First-principles data

[r2SCAN+rVV10] Rb2HfI5Br (I4mm): absolute value of eQV_zz/h at the hafnium nucleus = 625 MHz, highest pure quadrupole resonance frequency of hafnium = 134 MHz, EFG V_zz (Br) = 11.6 ×10²¹ V/m², Br quadrupolar asymmetry parameter η_Q = 0.00, absolute value of eQV_zz/h at the bromine nucleus = 86.4 MHz, highest pure quadrupole resonance frequency of bromine = 43.2 MHz
[r2SCAN+rVV10] KPb2AcCl8 (Pmmm): ΔE(VB1–VB2) = 0.16 eV
[r2SCAN+U+rVV10] TlVF2 (R-3m): Bader partial charge averaged over Tl sites = 0.07 e, Bader partial charge averaged over V sites = 1.60 e, Bader partial charge averaged over F sites = -0.84 e
[DFT (r2SCAN)] CuInSn (P2_1/m): calculated band-gap energy (incl. SOC) = 0.00 eV